Computed values

formula	symmetry	case	theory	remark	work function [eV]
Mg5Pt3	I4/mcm	(101) surface, 11.7 Å film	HISS	-	3.65
orthorhombic HfTiGe4(010) surface	Amm2	3.7 Å thick film	GGA-PBEsol	-	4.38
Y4SiGeS2	I-4m2	(100) surface, 5.6 Å film	optB88-vdW	-	3.68
Hf2Pt3Pd	-	(110) film, about 7 Å thick	HSE	-	4.37
hexagonal V4AuC2S(11-20) surface	P-6m2	7.5 Å thick film	GGA-PBEsol	-	4.37
orthorhombic ZrGe3(001) surface	Cmcm	11.5 Å thick film	HISS	-	4.42
orthorhombic Hf2TiNi2(001) surface	Immm	12.6 Å thick film	r²SCAN	-	3.18
monoclinic Y4Co4Ga(010) surface	C2/m	6.0 Å thick film	HISS	doubtful	3.48
CoNi2Al2	-	(001)-oriented film, ~7 Å thick, indexed on the ordered crystal's axes, outermost Ni replaced by Pt	GGA-PBEsol	-	5.47
ScAg8Zn2	C2/m	(110) surface, 11.9 Å film	r2SCAN+SOC	-	4.13
tetragonal MgY8S4(101) surface	I4/m	7.3 Å thick film	GGA-PBEsol	-	3.11
rhombohedral IrRh2Pt(11-20) surface	R-3m	6.8 Å thick film	MS0	-	4.76
Ru2IrO6	-	(0001)-oriented film, ~8 Å thick ({111} of the parent cubic lattice)	HSE	-	5.54
Ti2GaN	P63/mmc	(10-10) surface, 12.9 Å film	GGA-PBEsol	-	3.87
Hf5Ru4Co	P4/mmm	(101) surface, 9.4 Å film	GGA-PBEsol	-	3.70
tetragonal Fe4GaAl5(110) surface	P4/mmm	6.2 Å thick film	GGA-PBEsol	-	4.58